Computed values

Compound & Symmetry & Case & experimental value & Method & Remark & Result \\
\hline
intermetallic PuAl$_{3}$ & R$\bar{3}$m & - & PuAl3 (hexagonal, P63/mmc): density 6.894 g/cm³ (form stable below 1188 K, X-ray density) & GGA-PBEsol & not the ground state & lattice parameter along the a axis 6.055 angstrom; c-axis length 21.25 angstrom; ρ 7.202 g/cm³; mean nearest-neighbour distance 2.886 angstrom; shortest Pu–neighbor distance in the first coordination shell 2.961 angstrom; distance from plutonium to the furthest atom in its first coordination sphere 3.030 angstrom \\
PtZr$_{3}$S$_{6}$Se$_{2}$ & R$\bar{3}$m & -1.6% uniaxial strain along [0001] & - & HSE & - & lattice parameter along the a axis 7.524 angstrom; c-axis length 16.97 angstrom; ρ 4.905 g/cm³; mean nearest-neighbour distance 2.500 angstrom; shortest Se–neighbor distance in the first coordination shell 2.680 angstrom; distance from selenium to the furthest atom in its first coordination sphere 2.680 angstrom \\
intermetallic LuNiGa$_{5}$ & P4/mmm & - & - & r²SCAN & - & lattice parameter along the a axis 4.187 angstrom; c-axis length 6.618 angstrom; ρ 8.334 g/cm³; mean nearest-neighbour distance 2.588 angstrom; shortest Ni–neighbor distance in the first coordination shell 2.462 angstrom; distance from nickel to the furthest atom in its first coordination sphere 2.462 angstrom \\
cobalt platinum nickel silicide (CoPtNi$_{2}$Si$_{5}$) & Imm2 & +3% biaxial strain in the (001) plane & - & r²SCAN & - & lattice parameter along the a axis 3.892 angstrom; lattice parameter b 3.902 angstrom; c-axis length 16.06 angstrom; ρ 6.970 g/cm³; mean nearest-neighbour distance 2.315 angstrom; shortest Pt–neighbor distance in the first coordination shell 2.480 angstrom \\
CoCrS$_{2}$Br$_{2}$ & - & atomically thin sheet, +2% uniaxial strain along a shortest lattice vector & - & GGA-PBEsol & - & lattice parameter along the a axis 3.477 angstrom; lattice parameter b 8.993 angstrom; mean nearest-neighbour distance 2.315 angstrom; vertical height h between the lowest and highest atoms 5.693 angstrom; shortest S–neighbor distance in the first coordination shell 2.203 angstrom; distance from sulfur to the furthest atom in its first coordination sphere 2.390 angstrom \\
MnBAsO & Pmc21 & at 6 GPa & - & GGA-PBEsol & - & lattice parameter along the a axis 2.828 angstrom; lattice parameter b 8.047 angstrom; c-axis length 4.269 angstrom; ρ 5.356 g/cm³; mean nearest-neighbour distance 1.830 angstrom; shortest B–neighbor distance in the first coordination shell 1.373 angstrom \\
intermetallic CoCu & Amm2 & - & - & GGA-PBEsol & - & lattice parameter along the a axis 4.044 angstrom; lattice parameter b 2.462 angstrom; c-axis length 13.10 angstrom; ρ 9.358 g/cm³; mean nearest-neighbour distance 2.434 angstrom; shortest distance between copper and a neighbouring atom 2.462 angstrom \\
TaW$_{3}$SSe$_{7}$ & P3m1 & - & - & r²SCAN+D3(BJ) & - & lattice parameter along the a axis 3.320 angstrom; c-axis length 25.85 angstrom; ρ 8.864 g/cm³; mean nearest-neighbour distance 2.525 angstrom; shortest Ta–neighbor distance in the first coordination shell 2.564 angstrom; distance from tantalum to the furthest atom in its first coordination sphere 2.565 angstrom \\
strontium cobalt tungsten oxide (Sr$_{4}$Co$_{6}$WO$_{16}$) & Fmm2 & - & - & PBE+U & - & lattice parameter along the a axis 13.83 angstrom; lattice parameter b 13.84 angstrom; c-axis length 9.804 angstrom \\
intermetallic Cr$_{4}$Al$_{3}$ & I4/mmm & +0.8% biaxial strain in the (001) plane & - & r²SCAN & doubtful & lattice parameter along the a axis 3.017 angstrom; c-axis length 20.85 angstrom; ρ 5.058 g/cm³; mean nearest-neighbour distance 2.556 angstrom; shortest Al–neighbor distance in the first coordination shell 2.587 angstrom; distance from aluminum to the furthest atom in its first coordination sphere 3.186 angstrom \\
ZnGe$_{2}$O$_{5}$ & C2/c & - & - & r²SCAN & - & lattice parameter along the a axis 7.229 angstrom; lattice parameter b 8.133 angstrom; c-axis length 7.081 angstrom; ρ 5.322 g/cm³; mean nearest-neighbour distance 1.801 angstrom; β angle of the conventional unit cell 119.4 ° \\
K4AuCuAsP & Cm & at 3 GPa & - & HSE & - & lattice parameter along the a axis 7.439 angstrom; lattice parameter b 9.611 angstrom; c-axis length 5.718 angstrom; ρ 4.248 g/cm³; mean nearest-neighbour distance 2.781 angstrom; shortest K–neighbor distance in the first coordination shell 3.256 angstrom \\